Simulation summary

With PET-OMat-S (machine-learned potential), we obtain for Fe2Co (P-3m1) (ε_biax = +1.5% in the (0001) plane) (remark: without LO-TO splitting) an ω_max(Γ) of 275 cm-1. Calculations on VFeSb (P63/mmc) with PET-OMat-S (machine-learned potential) (remark: without LO-TO splitting) yield an ω_max(Γ) of 246 cm-1. Calculations on BeZn4S5 (I-4m2) (-1.2% biaxial strain in the (001) plane) with HSE06 (remark: without LO-TO splitting) yield an ω_max(Γ) of 579 cm-1. With HISS+SOC, we obtain for full-Heusler Ba2AuSb (remark: without LO-TO splitting) an ω_max(Γ) of 97 cm-1. With PBEsol, we obtain for diamond (carbon) (ε_biax = +1.5% in the (110) plane) (remark: without LO-TO splitting) an ω_max(Γ) of 1294 cm-1. In the lab, unstrained C (diamond, Fd-3m) shows a highest zone-centre phonon of 1332 cm⁻¹ (single crystal, T2g, Raman). With r²SCAN, we obtain for InGa2Al3P6 (P-4m2) (under 1.5 GPa pressure) (remark: without LO-TO splitting) an ω_max(Γ) of 476 cm-1. With HSE06+D3, we obtain for GaSbSe4 (P-42c) (at the lattice parameters of GaPSe4) (remark: without LO-TO splitting) an ω_max(Γ) of 318 cm-1. With PET-OMat-S+D3(BJ) (machine-learned potential), we obtain for AsCl2Br (P1) (under 2 GPa pressure) (remark: without LO-TO splitting) an ω_max(Γ) of 336 cm-1. Calculations on LuAl2Si2 (P-3m1) with PBEsol (remark: without LO-TO splitting) yield an ω_max(Γ) of 383 cm-1. With SevenNet-l3i5 (machine-learned potential), we obtain for CaNiSn (P4/nmm) (remark: without LO-TO splitting) an ω_max(Γ) of 163 cm-1. Calculations on In2Sb2S3Se3 (R3m) (+2% biaxial strain in (0001), no Poisson relaxation) with rVV10 (remark: without LO-TO splitting) yield an ω_max(Γ) of 240 cm-1. Calculations on SbSeCl (C2/m) (ε_biax = +1% in the (100) plane) with rVV10 (remark: without LO-TO splitting) yield an ω_max(Γ) of 207 cm-1. With r²SCAN, we obtain for GaAl4PSb4 (R3m) (remark: without LO-TO splitting) an ω_max(Γ) of 421 cm-1. With rVV10, we obtain for Ga2GeSb2Te7 (P-3m1) (remark: without LO-TO splitting) an ω_max(Γ) of 165 cm-1. Calculations on HfTi2S6 (P-31m) (ε_biax = -1.5% in the (0001) plane) with PET-MAD-S 1.6+D3(BJ) (machine-learned potential) (remark: without LO-TO splitting) yield an ω_max(Γ) of 389 cm-1. With PBEsol, we obtain for VCrW (I4mm) (remark: without LO-TO splitting) an ω_max(Γ) of 340 cm-1.